{"formula": "zircon (ZrSiO4)", "case": "H interstitial (H_i), charge +1, C1 symmetry, local vibrational mode: the 4th highest of 4, mostly of atoms other than the defect's H, in a phonon gap", "xc": "DFT (r2SCAN)", "normalized kinetic energy distribution (KED) weight in the mode for a neighboring O atom 1.00 Å away from the defect's H": 0.55, "kinetic energy fraction of the mode localized on a Si atom near the defect": 0.28, "KE(defect H)/KE(mode)": 0.08}
{"formula": "cubic Y2O3", "sg": "Ia-3", "case": "Hf on Y's site next to interstitial H, charge -1, C1 symmetry, local vibrational mode: the highest of 3", "xc": "DFT (r2SCAN)", "KE(defect H)/KE(mode)": 0.98, "displacement angle θ relative to ⟨110⟩ (defect H) [°]": 8}
{"formula": "cubic zinc(II) selenide", "case": "vacancy–Li defect pair (V_Se–Li_Zn), charge -1, C3v symmetry, local vibrational mode: the only one, 2-fold degenerate", "xc": "DFT (r2SCAN)", "remark": "the structure may be metastable in r2SCAN", "KE(defect Li)/KE(mode)": 0.94}
{"formula": "zinc-blende SiGe", "sg": "F-43m", "case": "Ga on Si's site next to P on Ge's site, an ordered alloy, charge 0, C3v symmetry, local vibrational mode: the highest of 4, 2-fold degenerate", "xc": "DFT (r2SCAN)", "KE(defect P)/KE(mode)": 0.32, "maximum kinetic energy distribution (KED) fraction among the 3 silicon atoms 2.33 Å from the defect's phosphorus": 0.15, "squared amplitude of the normalized mass-weighted eigenvector on a Si atom 2.33 Å from the defect P, 2nd largest of 3 such values": 0.15, "fraction of the mode's kinetic energy on a Si atom 2.33 Å from the defect's P atom (3rd largest fraction among 3 such atoms)": 0.14}